We ran HSE12s on AlSnSe<sub>3</sub> (P-31m, No. 162) and found that its computed energy band gap is 0.96 eV.
We ran HSE on TiPt<sub>4</sub>Al (Cmmm, No. 65) ((001)-plane biaxial strain: +2%) and found that its mean atomic volume is 15.1 Å3/atom.